Simulation summary

- lithium–krypton neutral-atom pair in isolation, ΔE = E_pair − ΣE_atom, lowest electronic state identified: scalar-relativistic Hartree-Fock (remark: not checked against measurements) interaction energy (0.1 Å apart) 7569.6 eV, interaction energy (0.125 Å apart) 5256.6 eV, interaction energy (0.15 Å apart) 3808.4 eV, interaction energy (0.2 Å apart) 2183.8 eV, interaction energy (0.25 Å apart) 1379.5 eV, interaction energy (0.3 Å apart) 942.6 eV
- potassium–antimony neutral-atom pair in isolation, ΔE = E_pair − ΣE_atom, lowest electronic state identified: scalar-relativistic Hartree-Fock (remark: not checked against measurements) interaction energy (0.6 Å apart) 1015.7 eV, interaction energy (0.7 Å apart) 603.4 eV, interaction energy (0.8 Å apart) 379.5 eV, interaction energy (0.9 Å apart) 251.9 eV, interaction energy (1 Å apart) 173.1 eV, interaction energy (1.1 Å apart) 120.8 eV
- Li + Li system (two neutral atoms in free space), ΔE = E_pair − ΣE_atom, lowest electronic state identified: scalar-relativistic Hartree-Fock (remark: not checked against measurements) interaction energy (0.6 Å apart) 29.75 eV, interaction energy (0.7 Å apart) 18.83 eV, interaction energy (0.8 Å apart) 12.58 eV, interaction energy (0.9 Å apart) 8.900 eV, interaction energy (1 Å apart) 6.649 eV, interaction energy (1.1 Å apart) 5.194 eV
- nitrogen–scandium neutral-atom pair in isolation, ΔE = E_pair − ΣE_atom, lowest electronic state identified: scalar-relativistic CCSD(T) (remark: not checked against measurements; the basis may hold a barely bound electron too tightly) interaction energy (0.5 Å apart) 388.0 eV
- an isolated pair of neutral V and Rh atoms, lowest electronic state found, relative to the separate atoms: scalar-relativistic PBE0 (remark: not checked against measurements) interaction energy (0.25 Å apart) 10575.1 eV, interaction energy (0.3 Å apart) 6935.0 eV, interaction energy (0.35 Å apart) 4641.0 eV, interaction energy (0.4 Å apart) 3239.6 eV, interaction energy (0.45 Å apart) 2327.7 eV, interaction energy (0.5 Å apart) 1711.7 eV
- gold–thallium neutral-atom pair in isolation, ΔE = E_pair − ΣE_atom, lowest electronic state identified: scalar-relativistic Hartree-Fock (remark: not checked against measurements; lacks spin-orbit coupling, which matters here) interaction energy (2 Å apart) 4.471 eV, interaction energy (2.2 Å apart) 0.871 eV, interaction energy (2.4 Å apart) -0.605 eV
- an isolated pair of neutral Co and Se atoms, lowest electronic state found, relative to the separate atoms: scalar-relativistic Hartree-Fock (remark: not checked against measurements) interaction energy (2 Å apart) 0.213 eV
- gallium–germanium neutral-atom pair in isolation, ΔE = E_pair − ΣE_atom, lowest electronic state identified: scalar-relativistic Hartree-Fock (remark: not checked against measurements) interaction energy (1.2 Å apart) 42.00 eV, interaction energy (1.3 Å apart) 27.56 eV, interaction energy (1.4 Å apart) 18.25 eV, interaction energy (1.5 Å apart) 12.06 eV, interaction energy (1.6 Å apart) 7.876 eV, interaction energy (1.8 Å apart) 2.768 eV